First-principles data

Within r²SCAN+rVV10, the reaction Si3H8(g) → SiH(SiH3)2* + H* (dissociative adsorption; SiH(SiH3)2 goes to the Sn atom and H to the Ge atom) at the two atoms of one dimer (bare Ge and bare Sn) on clean Ge(001)-(2×1) (2.56 nm² surface cell) (remark: the saddle covers only part of the step) is found to have a Si-Sn distance at the transition state (a bond that the reaction forms) of 3.34 Å, a H-Ge distance at the transition state (a bond that the reaction forms) of 1.61 Å, a Si-H distance at the transition state (a bond that the reaction breaks) of 1.99 Å and a lower bound on the transition state's imaginary frequency of 245 cm-1.